First-principles data

We ran DFT-PBEsol on orthorhombic HfTi$_2$Re (Immm) (remark: without LO-TO splitting) and found that its highest-frequency Γ mode without LO–TO splitting is 254 1/cm.
When monoclinic PbSnSSe (Cm) is calculated with hybrid DFT (HSE06) (remark: without LO-TO splitting), the highest-frequency Γ mode without LO–TO splitting is 261 1/cm.
When rhombohedral BaSrPdGa (R3m) (at a pressure of 2 GPa) is calculated with DFT (r2SCAN) (remark: without LO-TO splitting), the highest-frequency Γ mode without LO–TO splitting is 190 1/cm.
When tetragonal ZnHfBi (P4/nmm) is calculated with PET-OMat-S (machine-learned potential) (remark: without LO-TO splitting), the highest-frequency Γ mode without LO–TO splitting is 166 1/cm.